With DFT (r2SCAN), we obtain for tetragonal MoRu5Al7 (space group No. 129) a crystallographic density Dx of 7.34 g cm⁻³, an energy above the convex hull of competing phases of 51 meV per atom, an E_coh of 5.44 eV atom⁻¹ and a total density of states (TDOS) at EF of 0.31 per eV per atom.

Calculations on the monoclinic BaAcSiO3N(103) surface (space group No. 14) with DFT (r2SCAN) yield a surface energy of 1.1 J/m².

Calculations on tetragonal Ru2Ga2Al (space group No. 139) with DFT (r2SCAN) yield a crystallographic density Dx of 8.94 g cm⁻³, an energy above the convex hull of competing phases of 54 meV per atom, an E_coh of 4.87 eV atom⁻¹ and a total density of states (TDOS) at EF of 0.34 per eV per atom.

Calculations on the orthorhombic SrCa3Lu8O16(010) surface (space group No. 31) with DFT (r2SCAN) yield a surface energy of 1.1 J/m².